First-principles data

Crystal, Functional, Remark, Result
single Y atom on freestanding h-BN monolayer with a 21.8° tilt grain boundary of pentagon-heptagon (5-7) pairs containing B-B bonds, r2SCAN+rVV10, this method missed its lab check, "binding energy (at its deepest site, against the free atom, positive if bound) 1.92 eV; energy relative to the free atom (at the transition state for passing through) 2.52 eV; energy relative to bulk Y (at its deepest site) 2.41 eV; energy relative to bulk Y (at the transition state for passing through) 6.86 eV; energy relative to an adatom on the pristine sheet (at its deepest site) -1.31 eV; energy relative to an adatom on the pristine sheet (at the transition state for passing through) 3.14 eV"
one K atom on a free-standing trigonal-prismatic (1H) NbS2 monolayer lacking one S atom in the upper face and the S atom directly beneath it, rev-vdW-DF2, the same calculation in r2SCAN+rVV10 missed its lab check; a site away from the opening is lower, "binding energy (at its deepest site, against the free atom, positive if bound) 3.25 eV; energy relative to bulk K (at its deepest site) -2.42 eV; energy relative to an adatom on the pristine sheet (at its deepest site) 0.32 eV"
one molybdenum atom on free-standing monolayer 1H-TaS2 with oxygen in place of one sulfur of the upper face, RPBE on rev-vdW-DF2 geometries, the same calculation in r2SCAN+rVV10 missed its lab check, "binding energy (at its deepest site, against the free atom, positive if bound) 4.62 eV; energy relative to the free atom (at the transition state for passing through) -1.82 eV; energy relative to an adatom on the pristine sheet (at its deepest site) -0.77 eV; energy relative to an adatom on the pristine sheet (at the transition state for passing through) 2.03 eV"
"one Au atom on free-standing monolayer 1H-MoS2 with two S vacancies, one in each face and as close as they can be, at 2% biaxial tension", HSE06+rVV10 on r2SCAN+rVV10 geometries, the same calculation in r2SCAN+rVV10 missed its lab check, "binding energy (at its deepest site, against the free atom, positive if bound) 3.53 eV; energy relative to an adatom on the pristine sheet (at its deepest site) -2.71 eV"
lone rhodium adatom on suspended monolayer 1H-MoTe2 with a molybdenum monovacancy, HSE06+rVV10 on r2SCAN+rVV10 geometries, the same calculation in r2SCAN+rVV10 missed its lab check, "binding energy (at its deepest site, against the free atom, positive if bound) 8.39 eV; energy relative to the free atom (at the transition state for passing through) -3.75 eV; energy relative to an adatom on the pristine sheet (at its deepest site) -5.59 eV; energy relative to an adatom on the pristine sheet (at the transition state for passing through) -0.94 eV"
"Re adatom on free-standing bicrystalline graphene with a pentagon-heptagon tilt boundary, θ = 21.8°", RPBE on r2SCAN+rVV10 geometries, the same calculation in r2SCAN+rVV10 missed its lab check; a second code binds it more weakly, "binding energy (at its deepest site, against the free atom, positive if bound) -0.11 eV; energy relative to the free atom (at the transition state for passing through) 2.56 eV"
In adatom on a free-standing 1H-MoS2 monolayer with a nearest-neighbour S divacancy in the top layer, RPBE on r2SCAN+rVV10 geometries, the same calculation in r2SCAN+rVV10 missed its lab check, "binding energy (at its deepest site, against the free atom, positive if bound) 1.84 eV; energy relative to the free atom (at the transition state for passing through) 3.40 eV; energy relative to an adatom on the pristine sheet (at its deepest site) -1.16 eV; energy relative to an adatom on the pristine sheet (at the transition state for passing through) 4.07 eV"
"single Zr adatom on free-standing monolayer h-BN with an H-terminated six-atom ring vacancy (6 rim atoms, one H each)", RPBE on r2SCAN+rVV10 geometries, the same calculation in r2SCAN+rVV10 missed its lab check, "binding energy (at its deepest site, against the free atom, positive if bound) 0.90 eV; energy relative to the free atom (at the transition state for passing through) -0.70 eV; energy relative to an adatom on the pristine sheet (at its deepest site) -0.44 eV; energy relative to an adatom on the pristine sheet (at the transition state for passing through) -0.23 eV"